Computed values

## Lu2Mo2C3 (C2/m, monoclinic)
OFR2 results
DOS within ~0.2 eV of EF: 0.315 states/eV per atom

## NiPtAl2 (P4/mmm, tetragonal), sheared by +4.5% between the [100] and [001] axes
DFT-LDA results
DOS within ~0.2 eV of EF: 0.402 states/eV per atom
average Fermi velocity: 6.766 10⁵ m/s
E_strain: 9.167 meV per atom
shearing stress (τ): 5.123 GPa

## TaZrSTe3 (P3m1, trigonal)
r²SCAN+rVV10 results
DOS within ~0.2 eV of EF: 0.613 states/eV per atom
Voigt–Reuss–Hill shear modulus: 21.94 GPa
Hill-averaged Young's modulus: 53.72 GPa
second-order elastic constant C11: 91.88 GPa
second-order elastic constant C12: 20.21 GPa
second-order elastic constant C13: 13.74 GPa

## Mo4Fe (I4/m, tetragonal)
r²SCAN-L results
DOS within ~0.2 eV of EF: 0.750 states/eV per atom
DOS spin polarization near EF: 16.88 %
largest on-site spin moment: 2.391 Bohr magnetons

## MnRuBr6 (C2/m, monoclinic)
r²SCAN+rVV10 results
DOS within ~0.2 eV of EF: 0.332 states/eV per atom
DOS spin polarization near EF: -9.61 %
largest on-site spin moment: 4.417 Bohr magnetons

## Cs2RuCl5Br (I4mm, tetragonal), +1.5% uniaxial strain parallel to [100]
DFT (PBEsol) results
DOS within ~0.2 eV of EF: 0.736 states/eV per atom
DOS spin polarization near EF: -99.99 %
largest on-site spin moment: 1.217 Bohr magnetons
E_strain: 0.349 meV per atom
uniaxial stress (tension positive): 0.234 GPa

## Ta3Ru3GeSi2 (P-62m, hexagonal)
SCAN+rVV10 results
DOS within ~0.2 eV of EF: 0.580 states/eV per atom

## CsGeO (I4/mmm, tetragonal)
MVS results
DOS within ~0.2 eV of EF: 0.225 states/eV per atom

## A15 triniobium germanide, (111) biaxial strain, ε = -1.5%
WC results
remark: doubtful: the cells may differ in a second way, such as a distortion that only some of them made, so their differences needn't come from the stated change
DOS within ~0.2 eV of EF: 1.276 states/eV per atom

## Ni3CuAl2 (P3m1, trigonal), (11-20) biaxial strain, ε = +2.4%
MS-PBEl results
DOS within ~0.2 eV of EF: 0.740 states/eV per atom

## ScTe (P63/mmc)
SCAN+rVV10 results
DOS within ~0.2 eV of EF: 0.572 states/eV per atom

## Zr2PdNiCu2In2 (P-4m2, tetragonal)
r²SCAN+rVV10 results
DOS within ~0.2 eV of EF: 0.392 states/eV per atom